Calculated properties

Zr3Ir2NiZnAl2 (010) (Amm2), 18.3 Å film by DFT-PBEsol => computed band gap 0.00 eV
Ta2AgF12 (P-1), sheet, 1 layer by HSE06+D3(BJ) => electronic DOS in a window of about ±0.2 eV centered on the Fermi energy 0.371 states/eV per atom
IrRhGe4 (100) (I41/amd), 8.3 Å film by HSE03+SOC => work function 4.69 eV
molybdenum dioxide (MoO2), (110) surface slab, about 10 Å thick, with S for the outermost O by DFT-r2SCAN => electronic DOS in a window of about ±0.2 eV centered on the Fermi energy 0.491 states/eV per atom
SrCa2Cr3Ni3P6 (F222) by DFT-PBEsol => electronic DOS in a window of about ±0.4 eV centered on the Fermi energy 0.631 states/eV per atom, E_mix (ref. SrCrNiP2 and CaCrNiP2, both I-4m2) 11.46 meV per atom
Ti8AgPdZn2 (I4/mmm) by SCAN+rVV10 => volume 16.1 A^3/atom
η2-AlCu (C2/m) by AM05 (remark: doubtful) => electronic DOS in a window of about ±0.4 eV centered on the Fermi energy 0.195 states/eV per atom
TaSiTe (P4/nmm), neutral Si on the Ta site (Si_Ta), 24-atom cell by SG4 => electronic DOS in a window of about ±0.4 eV centered on the Fermi energy 0.407 states/eV per atom
Sc3NiAu2 (P-3m1), Pt substituting for Au (site 3 of 3), 8.33% Pt by DFT-PBEsol => electronic DOS in a window of about ±0.4 eV centered on the Fermi energy 0.765 states/eV per atom
Li2UMo2O10 (P-1), neutral O vacancy (site 2 of 5), 30-atom cell by HSEsol => computed widest band gap in the vicinity of the Fermi level 2.639 eV, computed electronic gap between occupied and empty levels 1.906 eV
Hf2PtSe4Te2 (Cm) by r2SCAN+D3(BJ) => volume 25.7 A^3/atom
Zr2GaN (P63/mmc) by WC => electronic DOS in a window of about ±0.4 eV centered on the Fermi energy 0.362 states/eV per atom
CoCu8 (100) (I4/mmm), 11.3 Å film by DFT (LDA) => work function 4.61 eV
Pd4Ni2Ge2Si (Amm2) by DFT-HSE06 => electronic DOS in a window of about ±0.4 eV centered on the Fermi energy 0.198 states/eV per atom
PdNiGe (10-10) (P-62m), 10.8 Å film by HSE12s => computed band gap 0.00 eV
W2Pt4Ni3 (001) (C2/m), 15.1 Å film by DFT-HSE06 => work function 5.03 eV
nickel orthosilicate spinel, Cr-on-Ni substitution (Cr_Ni), 1 in 16 by r2SCAN+rVV10 => M_tot per cell 32 μ_B, largest on-site spin moment 2.546 μ_B
SrCu3O4 (Pm-3n), neutral vacancy on the O sublattice (V_O), 32-atom cell by TM => electronic DOS in a window of about ±0.4 eV centered on the Fermi energy 0.408 states/eV per atom
ReO3-type scandium fluoride, Br-on-F substitution (Br_F), 1 in 24 by DFT (LDA) (remark: doubtful: it includes the strain energy of another functional's geometry) => substitutional energy 3.54 eV
palladium silicide (Pd2Si) (Fm-3m), As-on-Si substitution (As_Si), 1 in 8 by MS-B86bl => substitutional energy 0.94 eV
Ta2Nb2Mn (I4/mmm), W-on-Ta substitution (W_Ta), 1 in 10 by DFT-r2SCAN => lattice constant a 3.166 Å, unit cell dimension c 16.31 Å, average distance from the dopant site to its 14 nearest neighbors 2.927 Å, change in average atomic volume -0.527 %
TiIrCoAl (P4mm) by DFT-r2SCAN => ΔH_f -0.73 eV per atom
MgMoPt6 (P4/mmm), In substituting for Mg, 1 in 4 by DFT-HSE06 => electronic DOS in a window of about ±0.4 eV centered on the Fermi energy 0.472 states/eV per atom
HfWO4 (I41md), (100) surface, 10.2 Å film by MS-PBEl => work function 3.64 eV
TiV (P4/nmm) by MEAM (force field) (remark: without LO-TO splitting) => top zone-centre optical mode 356 cm-1
ScHfGe4 (010) (Amm2), 11.4 Å film by DFT-HSE06 => work function 4.44 eV
TaSeTe (P3m1), sheet, 1 layer by PET-MAD-S 1.6 (machine-learned potential) (remark: doubtful: it includes the strain energy of another functional's geometry) => ΔH_f -0.63 eV per atom
Pb2HgF6 (Immm) by DFT-HSE06 => computed minimum direct band gap 4.444 eV
InAlPSb (P3m1), (11-20) surface, 8.5 Å film by DFT-r2SCAN => specific surface energy 0.55 J/m2
ordered Mg0.5Hg0.5S (010) (Pna21), 4.1 Å film by TM => conduction band minimum below the vacuum level 3.68 eV
BaPd3Ga4 (P4/mmm), neutral Ba self-interstitial (Ba_i), 32-atom cell, from the pure elements by DFT-r2SCAN => E_f 3.25 eV
PdAgF4, (100) film, about 11 Å thick ({110} on the underlying tetragonal axes), with Cl for the outermost F by DFT-HSE06 => work function 6.23 eV